DFT results

C14H8AuFeN7 in C2/m, No. 12
functional: r²SCAN+rVV10
mean atoms-in-molecules (AIM) basin volume for Fe: 8.2 Å³
mean atoms-in-molecules (AIM) basin volume for Au: 31.8 Å³
mean atoms-in-molecules (AIM) basin volume for C: 10.3 Å³
mean atoms-in-molecules (AIM) basin volume for N: 14.1 Å³
mean atoms-in-molecules (AIM) basin volume for H: 6.5 Å³

zinc arsenide in P42/nmc, No. 137
functional: r2SCAN
mean atoms-in-molecules (AIM) basin volume for Zn: 15.6 Å³
mean atoms-in-molecules (AIM) basin volume for As: 27.3 Å³

ScRhIn4Ga in P4/mmm
functional: r2SCAN
mean atoms-in-molecules (AIM) basin volume for Sc: 12.7 Å³
mean atoms-in-molecules (AIM) basin volume for Rh: 20.8 Å³
mean atoms-in-molecules (AIM) basin volume for In: 22.5 Å³
mean atoms-in-molecules (AIM) basin volume for Ga: 22.6 Å³

Ag2Zn8Al3 in P2/m, No. 10
functional: r2SCAN
mean atoms-in-molecules (AIM) basin volume for Ag: 18.8 Å³
mean atoms-in-molecules (AIM) basin volume for Zn: 16.2 Å³
mean atoms-in-molecules (AIM) basin volume for Al: 13.3 Å³

CoRhSb6 in C2/m, No. 12
functional: r2SCAN
mean atoms-in-molecules (AIM) basin volume for Co: 13.9 Å³
mean atoms-in-molecules (AIM) basin volume for Rh: 19.6 Å³
mean atoms-in-molecules (AIM) basin volume for Sb: 26.5 Å³

Sr2Ni2Zn in R-3m, No. 166
functional: r²SCAN+rVV10
mean atoms-in-molecules (AIM) basin volume for Sr: 36.8 Å³
mean atoms-in-molecules (AIM) basin volume for Ni: 20.7 Å³
mean atoms-in-molecules (AIM) basin volume for Zn: 18.6 Å³

Ca2La3Ni2 in C2/m
functional: r2SCAN
mean atoms-in-molecules (AIM) basin volume for Ca: 19.4 Å³
mean atoms-in-molecules (AIM) basin volume for La: 35.4 Å³
mean atoms-in-molecules (AIM) basin volume for Ni: 32.2 Å³

La2MgS4 in I-42d
functional: r2SCAN
mean atoms-in-molecules (AIM) basin volume for La: 20.3 Å³
mean atoms-in-molecules (AIM) basin volume for Mg: 6.7 Å³
mean atoms-in-molecules (AIM) basin volume for S: 28.6 Å³

La(NO3)3 in P21/c, No. 14
functional: r²SCAN+rVV10
mean atoms-in-molecules (AIM) basin volume for La: 17.7 Å³
mean atoms-in-molecules (AIM) basin volume for N: 5.8 Å³
mean atoms-in-molecules (AIM) basin volume for O: 15.3 Å³

Cs2MnAuBr6 in I4/mmm, No. 139
functional: r²SCAN+U+rVV10
mean atoms-in-molecules (AIM) basin volume for Cs: 37.9 Å³
mean atoms-in-molecules (AIM) basin volume for Mn: 12.0 Å³
mean atoms-in-molecules (AIM) basin volume for Au: 21.1 Å³
mean atoms-in-molecules (AIM) basin volume for Br: 35.0 Å³

Y2CuGe2O8 in Cm, No. 8
functional: r²SCAN+U
mean atoms-in-molecules (AIM) basin volume for Y: 12.4 Å³
mean atoms-in-molecules (AIM) basin volume for Cu: 9.8 Å³
mean atoms-in-molecules (AIM) basin volume for Ge: 7.1 Å³
mean atoms-in-molecules (AIM) basin volume for O: 13.2 Å³

Ca3Au4In7 in C2/m
functional: r2SCAN
mean atoms-in-molecules (AIM) basin volume for Ca: 15.0 Å³
mean atoms-in-molecules (AIM) basin volume for Au: 29.7 Å³
mean atoms-in-molecules (AIM) basin volume for In: 23.9 Å³

Ca2Ir4AlGe3 in P-4m2, No. 115
functional: r2SCAN
mean atoms-in-molecules (AIM) basin volume for Ca: 13.0 Å³
mean atoms-in-molecules (AIM) basin volume for Ir: 25.1 Å³
mean atoms-in-molecules (AIM) basin volume for Al: 6.4 Å³
mean atoms-in-molecules (AIM) basin volume for Ge: 15.3 Å³

ScMg2 in I41/amd, No. 141
functional: r2SCAN
mean atoms-in-molecules (AIM) basin volume for Sc: 20.9 Å³
mean atoms-in-molecules (AIM) basin volume for Mg: 24.4 Å³

TiTaNi3 in C2/m
functional: r2SCAN
mean atoms-in-molecules (AIM) basin volume for Ti: 9.4 Å³
mean atoms-in-molecules (AIM) basin volume for Ta: 14.1 Å³
mean atoms-in-molecules (AIM) basin volume for Ni: 14.0 Å³

CuAlBr3Cl in P1
functional: r²SCAN+rVV10
mean atoms-in-molecules (AIM) basin volume for Cu: 15.5 Å³
mean atoms-in-molecules (AIM) basin volume for Al: 5.2 Å³
mean atoms-in-molecules (AIM) basin volume for Br: 36.1 Å³
mean atoms-in-molecules (AIM) basin volume for Cl: 31.4 Å³

GdPuBr6 in C2
functional: r²SCAN+rVV10
mean atoms-in-molecules (AIM) basin volume for Gd: 16.9 Å³
mean atoms-in-molecules (AIM) basin volume for Pu: 21.2 Å³
mean atoms-in-molecules (AIM) basin volume for Br: 40.6 Å³

La3GaI3 in I4132
functional: r²SCAN+rVV10
mean atoms-in-molecules (AIM) basin volume for La: 25.9 Å³
mean atoms-in-molecules (AIM) basin volume for Ga: 37.7 Å³
mean atoms-in-molecules (AIM) basin volume for I: 46.9 Å³

LaNiRhGa2 in P4/nmm, No. 129
functional: r2SCAN
mean atoms-in-molecules (AIM) basin volume for La: 21.3 Å³
mean atoms-in-molecules (AIM) basin volume for Ni: 15.6 Å³
mean atoms-in-molecules (AIM) basin volume for Rh: 22.5 Å³
mean atoms-in-molecules (AIM) basin volume for Ga: 15.8 Å³

HgV2Te4 in C2/m, No. 12
functional: r²SCAN+rVV10
mean atoms-in-molecules (AIM) basin volume for Hg: 27.5 Å³
mean atoms-in-molecules (AIM) basin volume for V: 11.9 Å³
mean atoms-in-molecules (AIM) basin volume for Te: 34.4 Å³

Ba8GaN2 in C2/m, No. 12
functional: r²SCAN+rVV10
mean atoms-in-molecules (AIM) basin volume for Ba: 56.2 Å³
mean atoms-in-molecules (AIM) basin volume for Ga: 66.7 Å³
mean atoms-in-molecules (AIM) basin volume for N: 25.1 Å³

Zr3InN in Cmcm, No. 63
functional: r2SCAN
mean atoms-in-molecules (AIM) basin volume for Zr: 16.8 Å³
mean atoms-in-molecules (AIM) basin volume for In: 29.4 Å³
mean atoms-in-molecules (AIM) basin volume for N: 12.7 Å³

SrFeIrO5 in P-1, No. 2
functional: r²SCAN+U
mean atoms-in-molecules (AIM) basin volume for Sr: 16.4 Å³
mean atoms-in-molecules (AIM) basin volume for Fe: 9.8 Å³
mean atoms-in-molecules (AIM) basin volume for Ir: 11.3 Å³
mean atoms-in-molecules (AIM) basin volume for O: 13.4 Å³

Ta4BTe4 in Pbam, No. 55
functional: r²SCAN+rVV10
mean atoms-in-molecules (AIM) basin volume for Ta: 14.8 Å³
mean atoms-in-molecules (AIM) basin volume for B: 10.4 Å³
mean atoms-in-molecules (AIM) basin volume for Te: 38.3 Å³

SrSe2 in Pnma, No. 62
functional: r²SCAN+rVV10
mean atoms-in-molecules (AIM) basin volume for Sr: 18.4 Å³
mean atoms-in-molecules (AIM) basin volume for Se: 29.8 Å³

NiFe(PO4)2 in P21/m, No. 11
functional: r²SCAN+U
mean atoms-in-molecules (AIM) basin volume for Ni: 8.2 Å³
mean atoms-in-molecules (AIM) basin volume for Fe: 7.7 Å³
mean atoms-in-molecules (AIM) basin volume for P: 2.8 Å³
mean atoms-in-molecules (AIM) basin volume for O: 13.8 Å³

C7H8Cl2O4 in C2, No. 5
functional: r²SCAN+rVV10
mean atoms-in-molecules (AIM) basin volume for C: 7.1 Å³
mean atoms-in-molecules (AIM) basin volume for H: 6.3 Å³
mean atoms-in-molecules (AIM) basin volume for O: 15.9 Å³
mean atoms-in-molecules (AIM) basin volume for Cl: 30.2 Å³

In2GaAlS4 in I-4
functional: r²SCAN+rVV10
mean atoms-in-molecules (AIM) basin volume for In: 27.8 Å³
mean atoms-in-molecules (AIM) basin volume for Ga: 12.6 Å³
mean atoms-in-molecules (AIM) basin volume for Al: 5.4 Å³
mean atoms-in-molecules (AIM) basin volume for S: 29.8 Å³

C36 TiCr2
functional: r2SCAN
mean atoms-in-molecules (AIM) basin volume for Ti: 10.4 Å³
mean atoms-in-molecules (AIM) basin volume for Cr: 14.6 Å³

MnNiPtAl in I-4m2, No. 119
functional: r2SCAN
mean atoms-in-molecules (AIM) basin volume for Mn: 10.4 Å³
mean atoms-in-molecules (AIM) basin volume for Ni: 13.6 Å³
mean atoms-in-molecules (AIM) basin volume for Pt: 23.6 Å³
mean atoms-in-molecules (AIM) basin volume for Al: 5.9 Å³

LiSr3IrO6 in C2/c
functional: r2SCAN
mean atoms-in-molecules (AIM) basin volume for Li: 3.4 Å³
mean atoms-in-molecules (AIM) basin volume for Sr: 16.1 Å³
mean atoms-in-molecules (AIM) basin volume for Ir: 10.9 Å³
mean atoms-in-molecules (AIM) basin volume for O: 14.4 Å³

CaN2I2 in C2/m, No. 12
functional: r²SCAN+rVV10
mean atoms-in-molecules (AIM) basin volume for Ca: 14.5 Å³
mean atoms-in-molecules (AIM) basin volume for N: 19.6 Å³
mean atoms-in-molecules (AIM) basin volume for I: 53.0 Å³